We ran SevenNet-0 (machine-learned potential) on TiNi2B (space group Fm-3m) and found that its formation energy per atom is -0.17 eV per atom. We ran LAK on ZnAl2O4 spinel (space group Fd-3m) (remark: doubtful: it includes the strain energy of another functional's geometry) and found that its formation energy per atom is -2.96 eV per atom. Experiment gives it a formation enthalpy of -2071 kJ/mol (298 K). We ran MACE-MPA-0 (machine-learned potential) on TiTaGe2 (space group P4/mmm) and found that its formation energy per atom is -0.17 eV per atom. We ran PET-OMat-S+D3(BJ) (machine-learned potential) on Mg3CdSe4 (space group P-43m) and found that its formation energy per atom is -1.06 eV per atom. We ran PET-OMat-S (machine-learned potential) on TaW2 (space group P-3m1) and found that its formation energy per atom is -0.08 eV per atom. We ran revPBE on WMoCuAl5 (space group P4/mmm) (remark: doubtful: it includes the strain energy of another functional's geometry) and found that its formation energy per atom is -0.18 eV per atom. We ran PBEsol on WNbAlC (space group P-6m2) and found that its formation energy per atom is -0.33 eV per atom. When WTiC2 (space group P-6m2) is calculated with PBEsol, the formation energy per atom is -0.23 eV per atom. We ran PBEsol on SrCd2Ge2 (space group I4/mmm) and found that its formation energy per atom is -0.34 eV per atom. When NaIn (space group Fd-3m) is calculated with PET-OMat-S (machine-learned potential), the formation energy per atom is -0.14 eV per atom. We ran PET-OMAD-S (machine-learned potential) on WZrTi2N2 (space group Amm2) and found that its formation energy per atom is -1.18 eV per atom. When CaIrSi3 (space group I4mm) is calculated with PBE, the formation energy per atom is -0.64 eV per atom. When MoVC2 (space group R-3m) is calculated with PET-OMAD-S (machine-learned potential), the formation energy per atom is -0.24 eV per atom. We ran PBEsol on BaAlGeH (space group P3m1) and found that its formation energy per atom is -0.58 eV per atom. When TiRuAgCu (space group I-4m2) is calculated with PBEsol, the formation energy per atom is -0.11 eV per atom. We ran PET-OMAD-S (machine-learned potential) on MgPb3S4 (space group Pm-3m) and found that its formation energy per atom is -0.68 eV per atom. When NbRuSi (space group F-43m) is calculated with r2SCAN, the formation energy per atom is -0.36 eV per atom. When beta-SrCN2 is calculated with PET-OMat-S (machine-learned potential), the formation energy per atom is -0.95 eV per atom. When SrCN2 (phase not stated) is measured, the formation enthalpy is -72.5 kcal/mol (298 K). When Ti2HfCN2 (space group I4mm) is calculated with LDA (remark: doubtful: it includes the strain energy of another functional's geometry), the formation energy per atom is -1.98 eV per atom. We ran PET-OMAD-S (machine-learned potential) on Sc4SeN3 (space group Pm-3m) and found that its formation energy per atom is -1.57 eV per atom. We ran LDA on Al3Pt (space group Pm-3n) and found that its formation energy per atom is -0.54 eV per atom. We ran PBEsol on WMoGe (space group I-4m2) and found that its formation energy per atom is 0.69 eV per atom. We ran PBEsol on LiMg2P2 (space group I4/mmm) and found that its formation energy per atom is -0.38 eV per atom. We ran LDA on ScAg2Ga (space group Fm-3m) and found that its formation energy per atom is -0.37 eV per atom.